Simulation summary

Q: What does PBEsol give for Ti4VN5 (R-3m) ((11-20) in-plane biaxial strain of +2.25%)?
A: The density of states within about 0.2 eV of the Fermi level is 0.477 states/eV per atom, the energy relative to the unstrained cell is 17.15 meV/atom and the mean in-plane stress, positive in tension is 13.09 GPa.

Q: What does PBEsol give for ScP (scandium monophosphide) (Fm-3m) (lattice parameters set to ScAs values)?
A: The density of states within about 0.2 eV of the Fermi level is 0.131 states/eV per atom.

Task: estimate the LAK result for PbIrPAs (P3m1).
Answer: density of states within about 0.2 eV of the Fermi level 0.381 states/eV per atom and mean Fermi velocity 6.899 10⁵ m/s

Q: What does LDA+SOC give for 1T-titanium(IV) selenide ((0001) in-plane biaxial strain of -0.8%)?
A: The density of states within about 0.2 eV of the Fermi level is 0.332 states/eV per atom and the mean Fermi velocity is 4.303 10⁵ m/s.